First-principles data

α-cristobalite SiO₂(101) slab bearing 4.9 single silanols (≡Si-OH) per square nanometer of surface, band of the O-H stretch of OH bonded to Hf (the 2nd highest in wavenumber of 3 such; one mode per cell) at the reacting site before the step Hf-O-H* + ZrCl4 → Hf-O-ZrCl3* + HCl (earlier: HfCl4 binds at O-H and loses Cl as HCl, then H2O replaces the grafted group's Cl with OH, releasing HCl (three times)), 1.6 nm² cell by DFT (PBEsol) (remark: not checked against measurements; rough, from few k-points) => integrated IR absorption intensity per cell, summed over both in-plane polarisations 140 km/mol
α-Al₂O₃ in R-3c, #167, missing oxygen atom paired with carbon incorporated on the oxygen sublattice, charge +1, spin 1/2, about C1 symmetry by PBEsol on HSE06 geometries => total spin population on the Al atoms 0.09 electrons, total spin population on the C atoms 0.71 electrons, total spin population on the O atoms 0.19 electrons
bare Mo(110), pyrrole adsorbed, 1.12 nm² cell by rev-vdW-DF2//r2SCAN+rVV10 (remark: this method missed its lab check on desorption) => energy of molecular adsorption, with negative values meaning bound -2.25 eV
PtSi(011) (axes b < a < c), Si-terminated, with an atomic I adlayer, 1.58 nm² cell by r2SCAN+rVV10//rev-vdW-DF2 (remark: not checked against measurements) => ΔEf per adsorbate at 0.6 nm^-2 vs. I2(g), mean -1.84 eV, ΔEf per adsorbate at 2.5 nm^-2 vs. I2(g), mean -1.87 eV, ΔEf per adsorbate at 3.8 nm^-2 vs. I2(g), mean -1.88 eV, ΔEf per adsorbate at 5.1 nm^-2 vs. I2(g), mean -1.89 eV, ΔEf per adsorbate at 5.7 nm^-2 vs. I2(g), mean -1.70 eV, ΔEf per adsorbate at 6.3 nm^-2 vs. I2(g), mean -1.56 eV
bixbyite-structure In₂O₃(111) fluorinated to 3.4 F per nm², ligand transfer F* + SiCl2(CH3)2 → Cl* + SiFCl(CH3)2, which hands Cl to a top In atom (originally bonded to 3 O and 3 F), 1.78 nm² cell by transition-state theory on RPBE//r2SCAN+rVV10 (remark: r2SCAN+rVV10 missed its lab check on barriers) => log10(rate/s⁻¹) per free site, from the gas at 1 Torr and 150 °C -21.0, log10(rate/s⁻¹) per free site, from the gas at 1 Torr and 250 °C -17.0, log10(rate/s⁻¹) per free site, from the gas at 1 Torr and 350 °C -14.2
t-HfO₂:Sr (P42/nmc) with 3.12% Sr on the cation sublattice and 1.56% charge-compensating V_O on the O sublattice, clamped to the polar phase's (111) plane at +2% biaxial strain, in its own lowest orientation, one quasi-random Hf31SrO63 cell by r2SCAN+rVV10 (remark: the tetragonal cell is distorted, and is tetragonal only on average) => ECN of Sr 7.2, mean interatomic distance from Sr to its bonded neighbors 2.501 angstrom, ECN of Hf 6.6, mean interatomic distance from Hf to its bonded neighbors 2.133 angstrom, ECN of O 3.3, mean interatomic distance from O to its bonded neighbors 2.137 angstrom
isolated Li atom dissolved interstitially in a-C:H (H atomic fraction 36%), charge 0, mean over cells by DFT (r2SCAN) (remark: the glass is a bond-switching model; charge or spin leaves the guest in some cells) => Bader charge of Li at the migration saddle point 0.90 e, transition-state total magnetic moment for migration 1 μB, nearest-neighbour distance of Li at the migration saddle point 1.76 angstrom, saddle-point strain energy of the amorphous network during migration 0.72 eV
amorphous HfO2 on amorphous In2O3, O atom (bonded to 1 H at 0.99 Å and 2 Hf at 2.06 to 2.12 Å; bonded to the added H; 1.7 Å into the amorphous HfO2 from the interface) at an O vacancy with added 2 H (charge +4; 0.3 Å into the amorphous In2O3 from the interface) in a stack by HSE06 ΔSCF (remark: atoms' shifts narrowly missed their lab check; one small model of the interface; includes a wider rearrangement of the stack; atoms move off their sites; the passivant doesn't stay bonded at the defect) => EB(O 1s, with defect) − EB(O 1s, same atom without defect) 2.38 eV